DFT-PBEsol gives the (010) surface of BaAg2HfO4 [C2/m] (6.8 Å film) an IP of 4.81 eV.
HSE06@PBE predicts that a freestanding sheet of MoSSe [Cm] (layer count 5) (remark: doubtful) has an IP of 5.28 eV.
vdW-DF-cx predicts that a freestanding sheet of diantimony tritelluride (Sb2Te3) [R-3m] (layer count 2) has an IP of 4.72 eV.
PBE+D3(BJ) gives a freestanding sheet of WSSe [R3m] (layer count 4) (remark: doubtful) an IP of 5.60 eV.
PBE0@PBE gives the (110) surface of zinc-blende cadmium monosulfide (film 12.5 angstroms in thickness) an IP of 7.02 eV. Experiment gives CdS (phase not stated) an ionisation energy of 6.7 eV (single crystal, (110) face, 1x1 surface).
DFT-PBEsol predicts that a (110) film of MgZnO2 (about 8 Å thick ({100} on the underlying cubic axes), with Sn for the outermost Zn) has an IP of 4.66 eV.
DFT (LDA) gives the (11-20) surface of GaBN2 [P3m1] (film 4.3 angstroms in thickness) an IP of 5.49 eV.
HSE06@PBE predicts that the (010) surface of SnSi2 [Imm2] (hydrogen-terminated film, 18.6 Å thick) has an IP of 4.71 eV.
DFT (LDA) gives the (010) surface of M'-yttrium orthotantalate [P2/c] (film 11.1 angstroms in thickness) an IP of 7.74 eV.
DFT-PBEsol predicts that the (100) surface of BaCdSbF [P4/nmm] (film 9.1 angstroms in thickness) has an IP of 3.18 eV.
HSE06@PBE predicts that the (11-20) surface of high-pressure rhombohedral KO3Cl (film 11.4 angstroms in thickness) has an IP of 7.52 eV.
DFT-PBE gives a freestanding sheet of tungsten(IV) sulfide (WS2) an IP of 5.69 eV.
DFT (LDA) gives the (010) surface of AlBN2 [Pmc21] (film 15.0 angstroms in thickness) an IP of 5.44 eV.
rev-vdW-DF2 gives the (11-20) surface of wurtzite Si0.5Ge0.5 [P63mc] (hydrogen-terminated film, 7.9 Å thick) an IP of 4.96 eV.
DFT-PBEsol gives the (010) surface of Ge2STe [Cm] (4.0 Å film) an IP of 5.04 eV.
PBE+D4 gives the (10-10) surface of 6H-ZnS [P63mc] (7.6 Å film) an IP of 5.06 eV. Experimentally, ZnS (phase not stated) has an ionisation energy of 7.5 eV.
DFT (LDA) gives the (100) surface of Ca4PSbO [I4mm] (film 4.5 angstroms in thickness) an IP of 2.30 eV.
PBE+D3 predicts that the (001) surface of rutile germanium(IV) oxide (film 7.3 angstroms in thickness) has an IP of 7.07 eV.
DFT-PBEsol gives the (010) surface of Ba2LaTaO6 [C2/m] (film 6.1 angstroms in thickness) an IP of 4.60 eV.
RPBE predicts that the (11-20) surface of ordered MgS0.5Se0.5 [R-3m] (film 3.8 angstroms in thickness) has an IP of 5.36 eV.
rev-vdW-DF2 gives the (11-20) surface of In2AlP2As [P3m1] (film 8.3 angstroms in thickness) an IP of 5.48 eV.
DFT-r2SCAN predicts that a freestanding sheet of Mo2WS3Se3 (remark: doubtful) has an IP of 6.11 eV.
HSE06@PBE gives the (101) surface of defect stannite ZnIn2Se4 [I-42m] (5.2 Å film) an IP of 6.79 eV.
PBEsol+D3(BJ) predicts that the (010) surface of BaNCSCl [P21/m] (film 9.1 angstroms in thickness) has an IP of 5.71 eV.
DFT-PBEsol predicts that the (100) surface of TeSe [C2] (film 11.0 angstroms in thickness) has an IP of 5.44 eV.
DFT-PBE gives a freestanding sheet of Ge2PBr an IP of 5.50 eV.
HSE06@PBE predicts that a freestanding sheet of BiSbTe3 [P2/m] (layer count 2) has an IP of 4.87 eV.
DFT-HSE06 predicts that the (010) surface of ScCu2InO4 [C2/m] (film 4.8 angstroms in thickness) has an IP of 4.91 eV.
DFT-PBE gives a freestanding sheet of rhombohedral dibismuth triselenide (1 layer thick) an IP of 5.94 eV.
PBE+D3(BJ) gives a sheet of ZrSn2S6 [C2/m] (2 layers) an IP of 6.56 eV.
vdW-DF-cx gives the (010) surface of ordered GaAs0.5Sb0.5 [Pmc21] (film 14.6 angstroms in thickness) an IP of 4.40 eV.
DFT (LDA) gives the (11-20) surface of CuPt-ordered InGaSb2 [R3m] (6.7 Å film) an IP of 4.76 eV.